{"formula": "SnTiN₂", "sg": "#166", "case": "at a pressure of 10 GPa", "xc": "LDA", "theoretical band gap [eV]": 0.00}
{"formula": "Y₄AlGaN₆", "sg": "#8", "xc": "SevenNet-l3i5 (machine-learned potential)", "remark": "without LO-TO splitting", "highest zone-center phonon frequency [cm⁻¹]": 691}
{"formula": "HfSi₂N₄", "sg": "#9", "case": "under uniaxial strain of -1.2% in the [100] direction", "xc": "PBE", "remark": "doubtful", "hole mass (harmonic mean over directions) [m_e]": 2.405}
{"formula": "Mg₂Zn₃O₅", "sg": "#8", "case": "+2.4% biaxial strain parallel to (001), zero out-of-plane strain", "xc": "PBEsol", "energy relative to the unstrained cell [meV/atom]": 11.61, "mean in-plane stress, positive in tension [GPa]": 6.534}
{"formula": "As2S3", "case": "sheet, +2% uniaxial strain in its plane, at right angles to a shortest lattice vector", "xc": "PET-MAD-S 1.6 (machine-learned potential)", "remark": "doubtful: it relaxed to a cell whose proportions differ from the given one's by over 8%; without LO-TO splitting", "highest zone-center phonon frequency [cm⁻¹]": 390}
{"formula": "K₂AgBi", "sg": "#63", "case": "under uniaxial strain of +0.75% in the [100] direction", "xc": "WC", "theoretical band gap [eV]": 0.70}
{"formula": "rutile MgF2", "sg": "P42/mnm", "case": "+1% biaxial strain in the (001) plane, other dimensions held", "xc": "HSE06@PBE", "theoretical smallest direct gap [eV]": 9.224, "experimental value": "unstrained MgF2 (P42/mnm): band gap 12.2 eV"}
{"formula": "Ba₂RuPbO₆", "sg": "#123", "case": "under uniaxial strain of +3.6% in the [100] direction", "xc": "PBE", "remark": "doubtful", "density of states within about 0.2 eV of the Fermi level [states/eV per atom]": 0.160, "spin polarisation near the Fermi level [%]": -19.98}
{"formula": "CsNa₂Ni₂F₇", "sg": "#139", "xc": "PBE+U", "largest spin moment on one atom [μB]": 1.820}
{"formula": "TaInS₂", "sg": "#187", "case": "under uniaxial strain of +1% in the [11̄00] direction", "xc": "PET-OMAD-S (machine-learned potential)", "volume [Å³ per atom]": 20.2}
{"formula": "Bi₃TeSe₂", "sg": "#164", "xc": "GFN1-xTB (tight binding)", "bulk modulus [GPa]": 56}
{"formula": "AlCo", "sg": "#166", "xc": "SevenNet-0 (machine-learned potential)", "remark": "without LO-TO splitting", "highest zone-center phonon frequency [cm⁻¹]": 363}